DFT results

At the PBEsol level, NbSn3Se8 in Cmmm (at 1 GPa) (remark: doubtful: the cells may differ in a second way, such as a distortion that only some of them made, so their differences needn't come from the stated change) shows a mean distance from the Nb site to its 8 nearest neighbours of 2.628 Å.